Relaxed structures from a DFT study of randomly placed Nb atoms on Ni sites in NiSi (Pnma); 12.0 per 100 lattice sites, or 24% of the Ni sites

They can include metastable forms, forms that only their symmetry keeps from distorting, and reference structures, such as a clean host or a free molecule. Many lattices were held, and may come from another functional. Learned potentials proposed many of the starting structures, and made any amorphous part.

A periodic cell (23 Nb, 73 Ni and 96 Si atoms), relaxed in PBEsol with the lattice free:
192
Lattice="0.0419 -0.2264 -11.765 -10.8577 -9.6782 -0.1648 -10.9036 9.7224 0.2414" pbc="T T T"
Si -9.889 -8.995 -11.684
Si -9.48 3.818 -11.568
Si -4.303 -2.691 -11.535
Si -9.709 0.638 -11.388
Si -9.739 -5.898 -11.161
Si -9.752 -2.517 -11.213
Nb -5.548 1.269 -11.176
Si -4.709 3.732 -11.221
Ni -13.641 5.235 -11.161
Si -9.716 7.542 -11.208
Si -15.385 -2.278 -11.101
Si -15.205 0.659 -11.022
Si -14.909 3.349 -10.962
Si -3.418 -0.077 -10.933
Ni -8.253 5.809 -10.754
Ni -8.134 -4.212 -10.568
Ni -13.393 -0.943 -10.598
Ni -8.057 -0.842 -10.634
Ni -13.27 1.884 -10.605
Ni -19.079 2.09 -10.458
Ni -8.117 2.06 -10.455
Ni -2.115 -1.843 -10.375
Ni -19.035 -0.647 -10.437
Ni -16.642 -4.13 -10.322
Ni -2.784 2.245 -10.293
Nb -13.853 -4.174 -10.222
Nb -11.066 5.662 -10.201
Ni -5.433 -1.185 -10.075
Ni -10.775 -7.765 -9.992
Nb -5.263 -4.398 -9.986
Ni -10.762 -0.844 -9.978
Ni -10.644 2.311 -9.964
Ni -10.649 -4.154 -9.872
Ni -10.714 8.92 -9.77
Si -12.042 -5.936 -9.664
Ni -16.43 -0.719 -9.635
Ni -16.381 2.169 -9.594
Si -7.514 4.066 -9.567
Si -12.472 3.635 -9.355
Si -7.162 -6.003 -9.332
Si -17.993 -2.459 -9.292
Si -7.205 -2.538 -9.32
Si -12.223 -2.456 -9.224
Si -1.6 0.299 -9.244
Si -12.43 0.535 -9.035
Si -7.138 0.543 -9.039
Si -13.48 5.919 -8.992
Si -18.07 0.684 -8.87
Nb -5.383 3.043 -8.781
Si -9.03 -7.664 -8.581
Si -3.657 -1.521 -8.615
Si -14.474 -0.981 -8.532
Si -9.121 5.534 -8.49
Si -9.23 -1.074 -8.407
Si -14.442 2.249 -8.404
Si -15.631 -4.234 -8.276
Si -8.908 -4.207 -8.346
Si -19.957 -0.951 -8.248
Si -3.436 1.637 -8.16
Si -9.102 2.257 -8.166
Ni -5.213 0.234 -7.883
Nb -11.282 7.151 -7.859
Ni -10.743 -9.215 -7.798
Ni -5.649 -2.35 -7.708
Nb -10.625 -6.073 -7.554
Nb -13.518 -5.705 -7.598
Si -4.393 -4.079 -7.627
Ni -10.691 -2.976 -7.568
Ni -10.749 0.601 -7.567
Ni -10.664 4.061 -7.639
Ni -16.419 -2.243 -7.532
Ni -16.362 3.647 -7.421
Nb -16.197 0.522 -7.15
Ni -7.998 -5.963 -7.147
Nb -13.698 -2.946 -7.098
Ni -2.654 -0.126 -7.119
Ni -8.111 -2.489 -7.001
Nb -13.415 4.147 -6.983
Ni -8.201 6.91 -7.002
Ni -8.333 0.357 -6.942
Nb -7.524 4.135 -6.826
Si -12.186 -7.891 -6.73
Ni -19.111 0.807 -6.668
Si -6.533 1.726 -6.654
Nb -13.5 0.546 -6.604
Ni -13.618 7.039 -6.563
Si -11.644 -1.268 -6.421
Si -6.606 -4.212 -6.309
Si -11.599 2.404 -6.339
Si -6.54 -0.945 -6.224
Si -17.939 -1.131 -6.149
Si -4.862 3.675 -6.099
Si -11.776 -4.369 -5.985
Si -11.637 5.547 -5.87
Si -16.531 -3.829 -5.781
Si -17.405 2.372 -5.827
Si -11.839 8.647 -5.837
Si -4.481 0.386 -5.642
Si -15.267 -1.579 -5.537
Si -9.917 7.245 -5.471
Si -10.106 -8.82 -5.429
Si -9.492 -5.294 -5.36
Si -9.816 -2.654 -5.442
Si -4.51 -2.597 -5.375
Ni -3.167 2.211 -5.407
Si -9.619 3.961 -5.382
Si -9.999 0.527 -5.347
Si -15.232 4.03 -5.193
Ni -8.193 1.958 -4.976
Ni -8.462 -7.207 -4.828
Ni -2.869 -1.051 -4.773
Si -15.401 1.248 -4.773
Ni -13.383 2.387 -4.779
Ni -13.203 -1.412 -4.748
Ni -8.253 -1.057 -4.706
Nb -13.972 -4.384 -4.611
Ni -8.073 -3.769 -4.553
Nb -11.524 -6.648 -4.507
Ni -5.606 2.09 -4.469
Ni -19.272 -0.568 -4.438
Ni -13.481 5.71 -4.444
Nb -7.951 6.069 -4.359
Ni -16.69 -0.524 -4.161
Ni -10.826 2.338 -4.152
Ni -5.457 -4.179 -4.098
Ni -5.495 -0.932 -4.056
Ni -10.827 -1.21 -4.046
Si -7.16 3.686 -3.941
Ni -10.85 -4.021 -3.792
Ni -10.865 8.7 -3.807
Ni -16.094 -2.976 -3.725
Si -12.461 0.541 -3.658
Si -2.157 0.83 -3.7
Ni -16.586 2.913 -3.728
Si -7.193 0.58 -3.471
Nb -10.593 5.6 -3.525
Si -3.684 2.756 -3.387
Si -12.508 3.884 -3.388
Si -18.246 1.106 -3.251
Si -7.278 -5.457 -3.224
Si -7.067 -2.366 -3.158
Si -12.61 7.36 -3.105
Si -12.572 -2.65 -3.026
Si -14.603 -0.971 -2.956
Si -17.969 -1.868 -2.914
Si -14.513 2.654 -2.774
Si -9.051 2.241 -2.723
Si -9.19 -6.896 -2.602
Si -12.72 -5.426 -2.626
Si -9.264 -0.868 -2.513
Si -3.806 -0.664 -2.502
Si -14.348 5.679 -2.354
Nb -11.018 -8.576 -2.306
Si -9.036 -3.876 -2.295
Si -20.11 -0.635 -2.255
Si -14.669 -3.724 -2.01
Ni -5.578 0.931 -1.992
Nb -5.375 3.926 -1.978
Ni -8.275 4.323 -1.974
Ni -5.201 -2.52 -1.934
Ni -10.758 0.849 -1.88
Nb -16.161 0.94 -1.894
Ni -10.777 3.603 -1.882
Si -8.964 6.418 -1.796
Ni -10.719 -5.405 -1.591
Ni -10.766 -2.542 -1.637
Ni -16.173 -1.88 -1.474
Ni -11.001 7.566 -1.464
Nb -3.031 1.551 -1.261
Nb -16.097 4.252 -1.339
Ni -2.634 -2.281 -1.227
Ni -8.073 0.577 -1.214
Nb -13.558 0.776 -1.206
Ni -13.34 3.715 -1.15
Ni -8.099 -5.591 -1.006
Ni -8.15 -2.127 -1.009
Ni -19.045 1.059 -1.038
Ni -13.532 -2.113 -0.901
Si -11.799 5.466 -0.888
Si -17.403 -3.846 -0.754
Ni -18.702 -1.756 -0.793
Si -7.34 2.691 -0.82
Ni -13.6 -5.48 -0.626
Si -6.266 -0.833 -0.583
Si -6.646 -3.753 -0.47
Si -11.652 -0.782 -0.42
Si -1.25 -0.535 -0.437
Si -11.814 -7.056 -0.284
Si -11.632 2.324 -0.315
Si -11.899 -3.891 -0.144
Si -17.36 2.474 -0.092
Si -17.238 -0.309 -0.002

A periodic cell (23 Nb, 73 Ni and 96 Si atoms), relaxed in PBEsol with the lattice free:
192
Lattice="5.5139 -0.0584 -11.588 11.1607 6.6142 5.8882 5.4074 -12.8741 -0.1166" pbc="T T T"
Ni 7.999 -3.9 -10.55
Nb 10.702 -10.323 -10.138
Nb 10.47 -7.236 -9.922
Si 8.521 -8.888 -9.815
Nb 5.427 -0.857 -9.841
Ni 11.191 -4.134 -9.685
Si 14.778 -9.068 -9.298
Si 9.319 0.693 -9.214
Si 9.092 -5.295 -9.141
Si 9.358 -2.558 -9.134
Si 12.84 -10.414 -8.564
Si 12.685 -0.87 -8.398
Si 12.609 -7.338 -8.34
Si 6.984 -7.117 -8.296
Si 7.131 -3.927 -8.302
Si 7.448 -0.924 -8.288
Si 12.934 -4.05 -8.093
Ni 11.108 0.777 -7.779
Ni 11.035 -5.52 -7.714
Ni 11.128 -2.494 -7.729
Nb 5.533 0.849 -7.672
Ni 11.159 -9.019 -7.525
Ni 16.446 -6.099 -7.489
Ni 5.562 -2.284 -7.496
Nb 16.47 -9.289 -7.383
Nb 8.506 -8.907 -7.281
Ni 8.322 -5.658 -7.006
Ni 13.96 -2.211 -6.968
Ni 13.836 0.607 -7.049
Ni 8.153 0.779 -6.97
Ni 13.877 3.974 -6.981
Ni 13.893 -5.865 -6.915
Ni 8.328 -2.502 -6.912
Nb 13.911 -9.021 -6.693
Si 9.91 -0.893 -6.496
Si 10.184 -7.149 -6.369
Si 15.599 -4.024 -6.421
Si 15.524 5.561 -6.354
Si 10.032 -4.013 -6.345
Si 4.312 -0.858 -6.153
Si 15.575 -0.686 -6.108
Si 15.287 2.362 -6.07
Si 10.098 -10.48 -6.016
Si 9.91 1.599 -5.945
Si 15.542 -7.303 -5.83
Si 6.696 -8.619 -5.554
Si 12.063 -5.526 -5.638
Si 17.429 3.951 -5.6
Si 6.621 -5.682 -5.516
Si 12.276 -2.305 -5.514
Si 12.396 1.207 -5.476
Si 17.429 -5.75 -5.395
Si 6.586 -2.441 -5.371
Si 17.458 -2.181 -5.259
Si 17.422 1.222 -5.327
Si 11.916 -8.711 -5.217
Si 6.571 0.906 -5.241
Si 12.377 4.351 -5.233
Ni 18.976 -4.206 -4.854
Ni 8.387 -7.113 -4.85
Ni 8.307 -4.031 -4.83
Ni 13.903 -4.007 -4.76
Ni 8.171 -0.712 -4.779
Ni 8.324 -10.418 -4.707
Ni 13.838 -0.591 -4.701
Ni 19.278 -7.08 -4.619
Ni 13.618 -6.971 -4.618
Ni 18.918 -0.228 -4.525
Ni 8.131 2.465 -4.441
Ni 13.825 2.751 -4.428
Nb 2.549 -0.936 -4.347
Nb 10.988 -0.552 -4.195
Ni 11.053 -6.958 -4.064
Ni 5.743 -4.226 -4.077
Ni 16.435 -3.953 -4.112
Nb 11.097 -3.891 -3.972
Ni 5.64 -0.77 -3.991
Nb 10.942 2.683 -4.015
Ni 11.012 -10.375 -3.902
Ni 16.426 -0.518 -3.93
Ni 16.582 -7.198 -3.782
Ni 16.4 2.785 -3.849
Nb 5.374 -7.232 -3.7
Si 4.339 -2.57 -3.618
Si 9.382 -8.702 -3.46
Si 9.15 -2.247 -3.472
Si 9.342 -5.586 -3.393
Si 4.046 0.845 -3.356
Si 14.571 -8.581 -3.334
Si 14.891 -5.557 -3.281
Si 14.883 -2.248 -3.324
Si 19.995 -5.444 -3.236
Si 9.126 0.841 -3.179
Si 14.847 1.071 -3.226
Si 3.848 -5.184 -2.894
Si 14.757 4.229 -2.937
Si 7.511 -3.918 -2.674
Si 7.609 -10.388 -2.468
Si 7.555 -7.007 -2.546
Si 13.111 -3.887 -2.48
Si 18.056 -3.915 -2.537
Si 12.971 -0.489 -2.522
Si 12.762 -6.935 -2.421
Si 7.268 -0.847 -2.425
Si 7.339 2.457 -2.303
Si 12.761 2.5 -2.252
Si 18.256 -7.128 -2.173
Ni 11.199 -8.701 -1.987
Ni 5.721 0.814 -1.856
Ni 5.778 -2.619 -1.791
Nb 11.143 -2.236 -1.816
Ni 11.001 0.782 -1.8
Ni 16.649 1.154 -1.78
Ni 16.549 -5.559 -1.676
Ni 11.239 -5.342 -1.703
Ni 5.884 -5.227 -1.728
Ni 16.609 -2.199 -1.734
Ni 10.988 4.192 -1.694
Ni 5.732 -9.273 -1.631
Nb 2.832 -2.856 -1.584
Ni 2.7 0.34 -1.559
Ni 8.497 -8.588 -1.265
Ni 13.72 -8.752 -1.206
Ni 8.368 -2.38 -1.122
Si 5.131 -7.125 -0.963
Ni 13.926 -5.384 -0.97
Ni 19.279 -5.303 -1.015
Ni 8.244 0.774 -1.043
Ni 13.994 0.964 -0.962
Nb 8.647 -5.348 -0.942
Si 10.165 -10.367 -0.762
Nb 13.911 -2.139 -0.768
Ni 13.803 4.025 -0.841
Si 4.686 -0.903 -0.694
Ni 3.429 -5.615 -0.608
Si 9.953 2.445 -0.594
Si 10.278 -7.22 -0.541
Si 15.379 -7.178 -0.488
Si 15.778 -0.43 -0.341
Si 15.704 2.649 -0.291
Si 6.164 -12.202 -0.235
Si 15.724 -3.867 -0.202
Si 9.961 -0.614 -0.245
Si 4.669 -3.827 -0.111
Si 10.209 -3.657 0.004
Si 11.928 -8.863 0.283
Si 6.667 -8.476 0.322
Si 6.433 0.761 0.344
Si 12.057 1.037 0.279
Si 12.082 -5.539 0.443
Nb 8 -10.582 0.513
Si 6.664 -2.52 0.477
Si 11.907 3.985 0.463
Si 6.697 -5.631 0.562
Si 17.486 -5.364 0.565
Nb 2.644 -0.977 0.807
Ni 13.56 -7.394 0.886
Si 11.901 -2.175 0.871
Ni 8.448 -7.383 0.964
Ni 8.058 -0.775 0.999
Ni 8.165 2.418 0.978
Ni 13.909 2.602 1.246
Ni 13.645 -3.931 1.251
Ni 8.319 -3.941 1.367
Ni 16.245 -7.341 1.619
Nb 13.816 -0.46 1.618
Ni 10.663 2.36 1.631
Ni 10.936 -7.251 1.701
Ni 5.468 -0.855 1.661
Ni 5.522 2.364 1.678
Ni 17.094 -3.429 1.791
Ni 11.007 -0.267 1.834
Si 14.322 -5.881 2.247
Nb 10.936 -4.209 2.342
Si 9.259 -2.11 2.416
Si 9.117 0.788 2.365
Si 9.201 3.981 2.366
Si 9.106 -5.941 2.504
Si 15.118 -2.743 2.54
Si 12.432 2.227 2.945
Si 12.6 -7.392 3.17
Si 7.356 2.301 3.18
Nb 16.482 -5.312 3.278
Si 13.186 -3.863 3.576
Si 12.275 5.413 3.635
Nb 11.399 -1.974 3.768
Ni 10.838 3.694 3.938
Si 12.885 0.11 4.079
Ni 10.805 1.002 4.055
Ni 13.648 -5.897 4.543
Nb 14.195 -1.895 4.978
Si 15.172 -4.264 5.149
